Computed values

ferroelectric TaLiO3, interstitial Ag by HSE06 (remark: a lower state may be missing; a less sure level; may be too deep; less sure for a partly filled d or f shell; the host's gap is unsure; the guest may have taken a host atom's site; this method missed its lab check) → (1+/0) CTL above the VBM 5.10 eV, (1+/0) CTL below the CBM 0.33 eV
zinc-blende GaP, Sr-for-Ga substitution by r²SCAN with HSE06 band edges (remark: not converged with the cell's size; this method missed its lab check) → (1+/0) CTL above the VBM 0.26 eV, (1+/0) CTL below the CBM 2.00 eV
galena (PbS) [Fm-3m], Y-for-Pb substitution by r²SCAN+rVV10 with HSE06 band edges + a hydrogenic model with r²SCAN's band mass (remark: spin-orbit coupling matters here, and is left out; this method missed its lab check) → (1+/0) CTL above the VBM 0.80 eV, (1+/0) CTL below the CBM 0.00 eV
c-Si, complex formed by a substitutional Te dopant and a monovacancy, most stable configuration of each charge state by r2SCAN (remark: the spin is unsure) → (1+/0) CTL above the VBM 0.28 eV, pressure coefficient of the (+1/0) transition level relative to the valence band maximum 0 meV/GPa, linear pressure coefficient of E_CBM − ε(+1/0) -17 meV/GPa
wurtzite BeO [P63mc], B on Be's site, net spin 0 μB at charge -3 and 1 μB at charge -4, in a metastable form at charge -3 by r2SCAN (remark: the same atoms are lower as another defect; an unsure charge correction; this method missed its lab check) → (3-/4-) CTL above the VBM 7.55 eV, (3-/4-) CTL below the CBM 1.01 eV
polar orthorhombic HfO2 [Pca2_1], complex formed by an Y-for-Hf substitution and an Y-for-Hf substitution, most stable configuration of each charge state by DD-r²SCAN (remark: the pair may not be bound; its two charges lie on unlike sites or axes; not checked against measurements) → (0/2-) CTL above the VBM 1.08 eV, pressure coefficient of the (0/-2) transition level relative to the valence band maximum -9 meV/GPa, linear pressure coefficient of E_CBM − ε(0/-2) 20 meV/GPa
InGaZnO4 [P2/m], Hf on In's site next to interstitial O, with its cations ordered, on the In site with 6 O neighbours at a mean 2.19 Å, net spin 1 μB at charge 0 and 0 μB at charge -1 by HISS (remark: one charge is never the lowest (negative U); this method missed its lab check) → (0/1-) CTL above the VBM 2.81 eV, (0/1-) CTL below the CBM 1.23 eV
rhombohedral BaTiO3 [R3m], Fe on Ti's site by HSE06 (remark: less sure for a partly filled d or f shell; the host's gap is unsure; this method missed its lab check) → (1+/1-) CTL above the VBM 0.88 eV, (1+/1-) CTL below the CBM 3.28 eV, (1-/2-) CTL above the VBM 2.80 eV, (1-/2-) CTL below the CBM 1.35 eV
monoclinic ZrO2 [P21/c], C on O's site next to La on Zr's site, in its lowest form at each charge by r2SCAN (remark: its two charges lie on unlike sites or axes; not checked against measurements) → (3+/0) CTL above the VBM 2.24 eV, pressure coefficient of the (+3/0) transition level relative to the valence band maximum 20 meV/GPa, linear pressure coefficient of E_CBM − ε(+3/0) -19 meV/GPa
HfSiO4 [I4_1/amd], interstitial Ag by DD-RSH-CAM (remark: a lower state may be missing; the carriers may be the host's own; less sure for a partly filled d or f shell; this method missed its lab check) → (2+/1+) CTL above the VBM 2.18 eV, (2+/1+) CTL below the CBM 6.71 eV, (1+/1-) CTL above the VBM 6.71 eV, (1+/1-) CTL below the CBM 2.19 eV
hexagonal La2O3 [P-3m1], Cr on La's site, net spin 1 μB at charge +4 and 0 μB at charge +3 by HISS (remark: an unsure charge correction; the host itself traps this carrier about as well; this method missed its lab check) → (4+/3+) CTL above the VBM 0.89 eV, (4+/3+) CTL below the CBM 5.00 eV
diamond-cubic Ge, substitutional Se dopant, most stable configuration of each charge state by HSE06 → (2+/1+) CTL above the VBM 0.25 eV, pressure coefficient of the (+2/+1) transition level relative to the valence band maximum 8 meV/GPa, linear pressure coefficient of E_CBM − ε(+2/+1) 43 meV/GPa [lab value: Ge (Fd-3m): defect level above the valence band = 0.22 eV (single crystal, for Se, Se+ level, double donor, Hall effect)]